First-principles data

crystal & space group & case & functional & remark & ΔE$_{sub}$ [eV] \\
\hline
Y$_2$FeIr$_4$P$_3$ & C222 & Co incorporated on the Ir sublattice (Co$_{Ir}$) (site 2 of 3), sublattice concentration 1/12 & GGA-PBEsol & - & 0.19 \\
PtPd5Ag4 & P4/mmm & Li substituting for Pd (site 1 of 3), 1 in 20 & PET-OMat-S (machine-learned potential) & - & -1.00 \\
2H-NbSe$_2$ & - & Ga incorporated on the Nb sublattice (Ga$_{Nb}$), sublattice concentration 1/8 & LDA & doubtful: it includes the strain energy of another functional's geometry & 2.68 \\
Rh7Sn & Fm-3m & Pb substituting for Sn, 1 in 4 & SevenNet-l3i5 (machine-learned potential) & - & 1.58 \\
Sn$_2$Si$_3$ & Cm & Sb incorporated on the Sn sublattice (Sb$_{Sn}$) (site 1 of 4), sublattice concentration 1/12 & vdW-DF3-opt2 & doubtful: it includes the strain energy of another functional's geometry & 0.65 \\
Sc$_4$PtAu$_2$Zn & R-3m & Ga incorporated on the Pt sublattice (Ga$_{Pt}$), sublattice concentration 1/4 & OFR2 & doubtful: it includes the strain energy of another functional's geometry & 1.39 \\
rock-salt InP & Fm-3m & Ge substituting for P, 1 in 16 & r2SCAN+SOC & doubtful: it includes the strain energy of another functional's geometry & 0.86 \\
Ti$_2$FeRh$_5$B$_2$ & P4/mbm & Pd incorporated on the Rh sublattice (Pd$_{Rh}$) (14-fold site), sublattice concentration 1/20 & r²SCAN & - & 0.67 \\
Cd$_3$ZnS$_2$Se$_2$ & Cmm2 & Sb incorporated on the Se sublattice (Sb$_{Se}$), sublattice concentration 1/8 & HSE06 & - & 2.63 \\
Ni7Au2 & P-31m & Pt substituting for Ni (next to 6 Au and 6 Ni), 1 in 21 & r²SCAN & - & 0.03 \\
Hf$_6$NiTe$_2$ & P31m & Br incorporated on the Te sublattice (Br$_{Te}$), sublattice concentration 1/6 & AM05 & doubtful: it includes the strain energy of another functional's geometry & 1.75 \\
HfP$_2$S$_6$ & Fdd2 & Si incorporated on the P sublattice (Si$_{P}$), sublattice concentration 1/8 & r²SCAN & - & 0.29 \\
MnFe$_4$B$_2$P & Fmmm & Cr incorporated on the Mn sublattice (Cr$_{Mn}$), sublattice concentration 1/4 & PET-OMat-S (machine-learned potential) & - & 0.39 \\
CsLiFeS$_2$ & Cmme & Br incorporated on the S sublattice (Br$_{S}$), sublattice concentration 1/12 & PET-OMat-S+D3(BJ) (machine-learned potential) & - & 0.28 \\
chalcopyrite AgInSe2 & I-42d & Re substituting for Ag, 1 in 10 & r²SCAN & doubtful & 4.00 \\
Ag$_2$In & P-62m & Al incorporated on the In sublattice (Al$_{In}$) (site 1 of 2), sublattice concentration 1/9 & GGA-PBEsol & - & -0.20 \\